a shorted capacitor of polar (Pca21) Hf0.5Zr0.5O2 (001) between O-ended IrO2(100) electrodes, 8 cation planes thick, ordered alloy, rutile IrO2 strained to fit the film, abrupt single-domain model, polarization counted from cubic fluorite, with 1/2 N added for each outermost cation at its top interface, polarized away from the top interface
functional: TASK on r2SCAN+rVV10 geometries
remark: not checked against measurements; an electrode reconstructed; the reference film became distorted at an interface
ΔΦBn (top interface, vs. stoichiometric interface): -0.69 eV

initially bare α-quartz SiO2(0001), closed by siloxane bridges, after replacing 2.8 O per nm² by S, 1.44 nm² cell
functional: HSE06//r2SCAN+rVV10
vacuum level offset between the modified and unmodified surfaces (modified minus unmodified), referenced to the bulk-like region of the slab: -0.13 eV

Zr-doped GaAs (F-43m, 3.4×10²⁰ cm⁻³, 1.56% of Ga sites substituted), periodic array of neutral dopants, at the undoped r2SCAN lattice, no spin-orbit coupling
functional: TASK on r2SCAN geometries
remark: not checked against measurements
first moment of the minority-spin Zr d-derived conduction-band level, measured from the VBM: 2.42 eV
lower edge of the minority-spin Zr d resonance in the conduction band relative to the valence band maximum: 2.24 eV
upper edge of the minority-spin Zr d resonance in the conduction band relative to the VBM: 2.58 eV
electron filling of the minority-spin zirconium d level within the conduction band: 0.0 %
Zr-projected weight of the minority-spin Zr d level within the conduction band: 44 %

SiH3N(CH3)2/PtSi(011) (b < a < c setting, Si-terminated) with 6.3 Cl/nm² preadsorbed, 1.58 nm² cell
functional: r2SCAN+rVV10//rev-vdW-DF2
remark: the same calculation in rev-vdW-DF2 missed its lab check on clean surfaces; it binds differently on the clean surface
shift in adsorption energy vs. the clean surface (positive if weaker): 1.25 eV

bare monoclinic ZrO2(001), ordered monolayer of the amine C6H7N (R-NH2 → RNH2*, R = phenyl), 3.73 molecules per nm², 1 per cell
functional: rev-vdW-DF2
remark: this kind of calculation missed its lab check; such changes were mostly too negative; the surface may rebuild to a lower form
coating-induced vacuum level shift without band bending: -1.67 eV

gaseous IrOCl3
functional: ωB97X-D3(BJ)
net dipole moment: 0.67 D

surface reaction (CH3)3CNH2_ads → CH3C(CH2)(CH3)NH2_ads + H_ads on Mo(110) with 3.6 × 10¹⁴ cm⁻² of preadsorbed N(CH3)2, 1.12 nm² cell
functional: rev-vdW-DF2
remark: this method missed its lab check on clean surfaces' barriers; the layer rearranges into a higher form than its reference, and a lower one may exist
activation barrier relative to the adsorbed reactant: 0.79 eV
apparent activation barrier, referenced to the gas-phase reactant: 0.61 eV
difference in gas-referenced transition-state energy between the covered and clean surfaces (covered − clean): 1.32 eV

monoclinic hafnia, La_{Hf}-Li_{i} complex, charge 0, atom: O with 1 Li at 1.97 Å, 2 Hf at 2.00 to 2.09 Å, 1 La at 2.28 Å and 1 O at 2.56 Å, 2.0 Å from the defect
functional: HSE06 ΔSCF on r2SCAN geometries
remark: such values missed their lab check
O 1s core-level shift relative to the same site in the perfect crystal: -0.04 eV
O 1s core-level binding energy shift relative to the average over O sites in the perfect crystal: -0.30 eV

orthorhombic (Pca2_1) HfO2(001) ferroelectric capacitor with Ti-terminated TiN(111) electrodes at zero bias, 8 cation planes thick, rock-salt TiN strained to fit the film, abrupt single-domain model, polarization counted from cubic fluorite, with 1/2 O removed and 1/2 F added for each outermost cation at its top interface
functional: RPBE on r2SCAN+rVV10 geometries
remark: not checked against measurements
ferroelectric modulation of the two-interface mean electron barrier (P↑ minus P↓): -0.26 eV
ΔE (Pup state minus P_down state): -0.16 J/m²

gas-phase oxygen transfer Rh(hfac)(CO)2 + N2O → RhO(hfac)(CO)2 + N2, hfac: hexafluoroacetylacetonate
functional: ωB97M-V//ωB97X-D3(BJ)
remark: this method missed its lab check on transition metals' reaction enthalpies; a species has a lower, rearranged form
enthalpy change from reactants to products at 298 K: 68.4 kJ mol⁻¹
ΔrG(100 °C, 1 bar): 55.6 kJ mol⁻¹
ΔrG(200 °C, 1 bar): 52.6 kJ mol⁻¹
ΔrG(300 °C, 1 bar): 49.5 kJ mol⁻¹
ΔrG(400 °C, 1 bar): 46.4 kJ mol⁻¹

gas-phase abstraction step [Cu(dmap)2] + CH3 → [Cu(CH3N(CH3)CH2C(CH3)O)(dmap)] + CH4, dmap: 1-dimethylamino-2-propoxide
functional: r2SCAN-D4//ωB97X-D3(BJ)
remark: the same calculation in ωB97M-V missed its lab check on transition metals' reaction enthalpies
enthalpy change from reactants to products at 298 K: -120.9 kJ mol⁻¹

[Ru(C2H4NO2)(OH)3(H2O)] in aqueous solution, octahedral, triplet, ligand bound by 1 amine N and 1 carboxyl O; ligand, in any protonation state: glycinate
functional: B3LYP-D4/C-PCM with no outer waters
length of the O–H bond to the most positive H atom: 0.973 angstrom
ZPVE: 359.0 kJ mol⁻¹
coordination number of Ru: 6

supported Bi_4 cluster on bare RuO2(110), lowest form found, unreacted with the surface
functional: RPBE
remark: the same calculation in r2SCAN+rVV10 missed its lab check; the slab's magnetism may be an artefact
binding energy per atom relative to isolated adatoms (positive = bound): 0.53 eV
E_(N−1) + E1 − EN (adsorbed clusters and isolated adatom): 0.63 eV
energy released per atom on forming the adsorbed cluster from free gas-phase atoms (positive if exothermic): 2.23 eV
E_frag (2 + 2 atoms, fragments adsorbed): -0.09 eV

the aqueous cleavage of the Ge-Ge bond of GeH3-GeH3 (a cluster model of germanium) by acid hydrolysis with H3O⁺, 3 further explicit waters, etchant at 1 mol/L, direct path with no adduct
functional: PBE0-D3(BJ)/SMD//B3LYP-D4
remark: this method missed its lab check
Gibbs free energy of the reactant complex relative to the separated reactants at 25 °C: 31.1 kJ mol⁻¹
Gibbs energy of activation Δ‡G at 25 °C referenced to the separated reactants (Ge–O bond making, Ge–Ge bond breaking, 2 hydrogen transfers): 187.9 kJ mol⁻¹
free energy of the product complex with respect to the isolated reactants at 25 °C: 51.0 kJ mol⁻¹

cubic titanium mononitride (space group Fm-3m), open ledge along [11-2] on the (111) surface terminated by the Ti layer, unreconstructed, one layer high, from the vicinal (243) surface with terraces 8.9 Å wide, lowest-energy edge termination in PBEsol at midway chemical potentials, whose least coordinated atom is Ti with 3 neighbours, with 1 more N atom per period than the crystal and its terraces would have, for the Ti atom with 4 neighbours within 2.53 Å
functional: DFT (PBEsol)
displacement Δz from the ideal bulk site along the outward normal of the vicinal surface: -0.06 angstrom
mean bond strain with respect to the bulk crystal: -2.4 %
centre of the occupied d band (εd − EF): -2.94 eV

α-In2Se3-type AlGaTe3 QL, atomic order Te-Al-Te-Ga-Te (bottom first), the polar form is the one with its fourfold metal below, in a form with the polarity reversed, on its own relaxed lattice
functional: DFT (PBEsol)
remark: not checked against measurements; rough, as the gap is nearly or fully closed; the gap closes away from the polar form, so it's sensitive to the k-mesh; the polar form is unstable
ΔE relative to the polar phase: -403.36 meV per 5-atom cell

amorphous In-Ga-Zn oxide (In:Ga:Zn = 3:2:1), O atom (neighbours Ga at 1.83 Å (which has 4 O), In at 2.08 Å (5 O), In at 2.23 Å (6 O); 2.41 Å from the defect) at an O vacancy holding one H (charge -1; as H on metal; the missing O was bonded to 2 In and 2 Ga; nearest metals Ga at 1.7 Å, Ga at 1.9 Å, In at 2.9 Å, In at 3.4 Å and In at 3.4 Å)
functional: LAK on r2SCAN geometries
remark: such values missed their lab check; a learned potential made the glass; it may ionize in a larger cell; metals trap two of the electrons, and in HSE06 such forms are almost never as stable as charge +1; includes a lasting rearrangement of the glass
¹⁷O C_Q: 5.20 MHz
ηQ: 0.33

H-covered Ge(001)-2×1, reaction Ga(CH3)3(g) + H* → Ga(CH3)2* + CH4(g) (exchange with a surface group; the two bonds swap partners) at a surface Ge atom, 2.56 nm² cell
functional: ωB97M-V//r2SCAN+rVV10
remark: not checked against measurements
energy barrier measured from the adsorbed state: 1.18 eV
transition-state energy relative to the separated reactants: 0.69 eV
backward barrier from the adsorbed products: 1.99 eV
overall activation energy, largest rise from any state to a later one, with desorption included: 1.18 eV

amorphous SiO2 with one OH group to six Si (modelled as Si36O75H6), reaction Si-O + CH3OH → Si-OCH3 + H-O of one molecule with one Si-O bond, mean over 3 typical bonds
functional: r2SCAN on r2SCAN+rVV10 geometries
remark: barely checked against measurements; the glass is a bond-switching model; probably about 0.2 eV too low, to judge by coupled cluster on molecules; at some sites it includes a lasting rearrangement of the glass; at some sites a higher saddle may lie on the way
ΔE‡ (relative to the separated gas molecule and glass): 1.92 eV

hexagonal silicon carbide (space group P63mc), brittle cleavage parallel to the (10-14) crystallographic plane, 4H polytype, cut between atomic planes 0.16 Å apart, with Si outermost on one side and C on the other
functional: HSE06 on r2SCAN geometries
remark: not checked against measurements; may be of another magnetic state; may depend on the slab's thickness
ideal work of separation to form two surfaces relaxed with (1×1) periodicity: 6.75 J/m²

alpha-aluminum oxide (space group R-3c), point defect P_{i}, charge +3
functional: HSE06 (partly with r2SCAN force constants) + T-matrix
remark: not checked against measurements; the defect's scattering is probably a little low; a charged defect's resonance can depend on the cell's size
minimum resonant phonon-scattering frequency, sharp or broad, from the phase shifts δ(ω): 6.1 THz

a Ge dangling bond (backed by two Si and one Ge) near the interface of SiO2 on relaxed Si0.75Ge0.25(001), 0.9 Å into the Si0.75Ge0.25 from interface 1, total charge 0, reaction: Ge• + HCl → Ge-Cl + H
functional: HSE06 hybrid DFT
remark: one path at one site in one model; an end point may not be fully relaxed; not checked against measurements
total-energy change from separated reactants to separated products: 1.27 eV

bixbyite yttria, point defect N_{O}, net spin 1 μB at charge +2 and 0 μB at charge +1
functional: r2SCAN meta-GGA
remark: one charge is never the lowest (negative U); the spin is unsure; such values missed their lab check
E(q = +2, Req of q = +1) − E(q = +2, Req of q = +2): 1.21 eV
dimensionless Huang–Rhys coupling constant S for the defect relaxing in charge state +2 from its charge +1 geometry: 24
effective vibrational energy ħΩ of the charge +2 state along the +2/+1 configuration coordinate: 46 meV
E(q = +1, Req of q = +2) − E(q = +1, Req of q = +1): 1.21 eV
dimensionless Huang–Rhys coupling constant S for the defect relaxing in charge state +1 from its charge +2 geometry: 27
effective vibrational energy ħΩ of the charge +1 state along the +2/+1 configuration coordinate: 40 meV

amorphous In-Ga-Zn oxide (In:Ga:Zn = 2:1:1), O atom (bonded to 2 In and 1 Ga; 3.64 Å from the defect) at an O vacancy (charge +2; the missing O was bonded to 3 In and 1 Zn; nearest metals In at 2.2 Å, In at 2.4 Å, In at 2.4 Å, Zn at 2.9 Å and Ga at 3.5 Å)
functional: LAK on r2SCAN geometries
remark: such values missed their lab check; a learned potential made the glass; includes a lasting rearrangement of the glass
¹⁷O C_Q: 3.38 MHz

the gas-phase protolysis Ir(acac)3 + CH3OH → Ir(CH3O)(acac)2 + Hacac, Hacac: acetylacetone (enol), acac: acetylacetonate
functional: transition-state theory with Eckart tunneling on r2SCAN-D4//ωB97X-D3(BJ)
remark: the same calculation in ωB97M-V missed its lab check on rates; in ωB97M-V at 300 °C it's limited by the products' separation, so only an upper bound
log10 rate constant (cm3 molecule-1 s-1, 100 °C, high-P limit): -29.5
log10 rate constant (cm3 molecule-1 s-1, 200 °C, high-P limit): -24.6
log10 rate constant (cm3 molecule-1 s-1, 300 °C, high-P limit): -21.9
log10 rate constant (cm3 molecule-1 s-1, 400 °C, high-P limit): -20.5

gaseous Hf(iPr)(NMe2)3⁺, doublet, cation of: tris(dimethylamido)(isopropyl)hafnium
functional: ωB97X-D3(BJ)
E_ZPE: 9.216 eV

amorphous mixed oxide of indium, gallium and zinc in the atomic proportions 1:3:6, Zn atom (neighbours O at 1.87, 1.90, 1.97 and 2.29 Å; nearest metal Ga at 2.91 Å), defect-free, quenched sample 5
functional: LAK ΔSCF on r2SCAN geometries
remark: not checked against measurements; a learned potential made the glass
zinc 2p core-level binding energy minus its mean value in the film without defects: 0.46 eV

pre-reactive complex of the abstraction WO2Cl2 + GeH3 → WO2Cl + GeH3Cl in the gas phase, doublet
functional: ωB97M-V//ωB97X-D3(BJ)
remark: not checked against measurements; strong spin-orbit coupling is left out
enthalpy at 298 K with respect to the infinitely separated reactants: -15.9 kJ mol⁻¹

unmodified AlN (10-10) surface, ordered monolayer of the sulfonic acid C4H10O3S (R-SO3H → RSO3* + H*, R = butyl, H* on a surface anion), 4.32 molecules per nm², 2 per cell
functional: r2SCAN+rVV10 on rev-vdW-DF2 geometries
remark: not checked against measurements
SAM formation energy per molecule vs the unfunctionalized surface and gas-phase precursor (negative if exothermic): -4.90 eV

Ru(0001), with a quarter layer of O in hcp hollows (2×2), band of the rock of CH3 bonded to N (mixed with the antisymmetric N-C stretch of CH3 bonded to N; the 2nd highest in wavenumber of 3 such; 12 modes per cell) at the reacting site after the step Hf(NMe2)4 → Hf(NMe2)3* + NMe2*, 1.0 nm² cell
functional: rev-vdW-DF2
remark: such values missed their lab check in r2SCAN+rVV10; the product may have lower forms
harmonic freq. (intensity-weighted avg.): 1080 cm-1

In-Ga-O in the amorphous phase (In:Ga at. ratio 1:5), O atom (bonded to 1 In and 3 Ga; 3.06 Å from the defect) at interstitial H (charge -1; as a hydroxyl; nearest metals In at 2.5 Å, Ga at 2.6 Å, Ga at 2.6 Å, In at 3.0 Å and Ga at 3.2 Å)
functional: r2SCAN meta-GGA
remark: such values missed their lab check; a learned potential made the glass; metals trap two of the electrons, and in HSE06 such forms are almost never as stable as charge +1
¹⁷O C_Q: 3.95 MHz
ηQ: 0.05

aqueous [Pt(NH3)3(OH)]⁺, square planar, singlet
functional: ωB97M-V/SMD//B3LYP-D4 with no outer waters
IAO partial charge of Pt: 0.77 e
mean q_IAO per NH₃ ligand: 0.29 e
sum of IAO atomic charges over the OH ligand: -0.65 e
IAO charge on the most positive H: 0.375 e